Computed values

r²SCAN+SOC run on BaCuSn3 (I4mm, #107), -1% (100) biaxial strain finished: density of states within about 0.2 eV of the Fermi level = 0.244 states/eV per atom
LDA run on Ga3In2Bi5 (I-4m2, #119), +0.8% (100) biaxial strain finished: density of states within about 0.2 eV of the Fermi level = 0.103 states/eV per atom, energy relative to the unstrained cell = 1.013 meV/atom, mean in-plane stress, positive in tension = 0.588 GPa
HSE12s+SOC run on Ti2SbS (R3m, #160) finished: density of states within about 0.2 eV of the Fermi level = 0.485 states/eV per atom, mean Fermi velocity = 4.804 10⁵ m/s
r2SCAN run on Ir3Rh (P4/mmm, #123) finished: density of states within about 0.2 eV of the Fermi level = 0.980 states/eV per atom, mean Fermi velocity = 5.796 10⁵ m/s, Drude plasma energy (mean over directions) = 9.547 eV, Drude plasma energy (in the basal plane) = 9.692 eV, Drude plasma energy (along c) = 9.249 eV, resistivity times mean free path, ρλ (mean over directions) = 4.088 10⁻¹⁶ Ω m²
r²SCAN+rVV10 run on RuRhAl (Cmcm, #63), keeping the RuCoAl lattice finished: density of states within about 0.2 eV of the Fermi level = 0.984 states/eV per atom
PBEsol run on ZrNb2C2 (Immm) finished: density of states within about 0.2 eV of the Fermi level = 0.317 states/eV per atom, shear modulus (Hill average) = 135.5 GPa, Young's modulus (Hill average) = 334.3 GPa, Drude plasma energy (mean over directions) = 4.099 eV, resistivity times mean free path, ρλ (mean over directions) = 16.39 10⁻¹⁶ Ω m², Poisson's ratio (Hill average) = 0.233
LDA run on Co7Ge (Fm-3m, #225) finished: density of states within about 0.2 eV of the Fermi level = 1.711 states/eV per atom, largest spin moment on one atom = 0.001 μB, spin polarisation near the Fermi level = -61.74 %
PBEsol run on YSc2Au3 (P4/mmm, #123) finished: density of states within about 0.2 eV of the Fermi level = 0.730 states/eV per atom, shear modulus (Hill average) = 39.04 GPa, Young's modulus (Hill average) = 104.7 GPa, elastic constant C11 = 148.1 GPa, elastic constant C12 = 91.62 GPa, elastic constant C13 = 85.62 GPa
BEEF-vdW run on Hf5Co (P4/mmm, #123) finished: density of states within about 0.2 eV of the Fermi level = 1.114 states/eV per atom, shear modulus (Hill average) = 52.54 GPa, Young's modulus (Hill average) = 137.5 GPa, elastic constant C11 = 211.1 GPa, elastic constant C12 = 65.73 GPa, elastic constant C13 = 91.97 GPa
rev-vdW-DF2 run on La4Al4SeS (C2/m, #12) finished: density of states within about 0.2 eV of the Fermi level = 0.425 states/eV per atom
HSE06 run on MoCoRh5Pb (Pmmm, #47), keeping the MoCoRh5Ga lattice finished: density of states within about 0.2 eV of the Fermi level = 0.422 states/eV per atom
rev-vdW-DF2 run on Zr3N2 (R-3m), +2.4% uniaxial strain along [1-100] finished: density of states within about 0.2 eV of the Fermi level = 0.516 states/eV per atom
r2SCAN run on AlB2-type ScZn2 finished: density of states within about 0.2 eV of the Fermi level = 0.600 states/eV per atom, mean Fermi velocity = 5.309 10⁵ m/s
HISS+SOC run on BaZnAgGe2 (I-4m2, #119) finished: density of states within about 0.2 eV of the Fermi level = 0.221 states/eV per atom
HSE06 run on Mo4ZnInC2 (P-6m2, #187) finished: density of states within about 0.2 eV of the Fermi level = 0.383 states/eV per atom
HSE03 run on Ti2PtNiAl2 (P-6m2, #187) finished: density of states within about 0.2 eV of the Fermi level = 0.594 states/eV per atom
HSE06 run on AgCu8 (I4/mmm, #139), +2.4% (001) biaxial strain (remark: doubtful: the k-mesh, or the interpolation on it, may be too coarse) finished: density of states within about 0.2 eV of the Fermi level = 0.242 states/eV per atom
HSE06 run on TiNbAu (P4/nmm, #129) finished: density of states within about 0.2 eV of the Fermi level = 0.655 states/eV per atom
HSE06 run on Y4MgAg (P4/mmm, #123) finished: density of states within about 0.2 eV of the Fermi level = 1.198 states/eV per atom
r2SCAN run on diniobium nitride (Pnnm, #58) finished: density of states within about 0.2 eV of the Fermi level = 0.454 states/eV per atom, Drude plasma energy (mean over directions) = 5.216 eV, resistivity times mean free path, ρλ (mean over directions) = 10.51 10⁻¹⁶ Ω m²
HSE06 run on Ta5Ru3 (Cmmm, #65) finished: density of states within about 0.2 eV of the Fermi level = 0.307 states/eV per atom, shear modulus (Hill average) = 120.2 GPa, Young's modulus (Hill average) = 312.9 GPa, Poisson's ratio (Hill average) = 0.302, longitudinal speed of sound in a polycrystal = 5.207 km/s, transverse speed of sound in a polycrystal = 2.774 km/s
PBEsol run on CoFeSb (P4/nmm, #129) finished: density of states within about 0.2 eV of the Fermi level = 1.147 states/eV per atom, spin polarisation near the Fermi level = -39.03 %, shear modulus (Hill average) = 53.16 GPa, Young's modulus (Hill average) = 137.8 GPa, elastic constant C11 = 143.8 GPa, elastic constant C12 = 75.50 GPa
r2SCAN run on Sc2AuIn (P4/mmm), at 0.5 GPa finished: density of states within about 0.2 eV of the Fermi level = 0.674 states/eV per atom
HSE06 run on TiCoAgCu (P4mm, #99) finished: density of states within about 0.2 eV of the Fermi level = 0.627 states/eV per atom, mean Fermi velocity = 2.793 10⁵ m/s